Simulation summary

Formula, Symmetry, Case, Method, Change of the cell's net moment with one I atom added [μB]
LaNi₂ZnAl₄, Immm, Iᵢ, r²SCAN, 0.00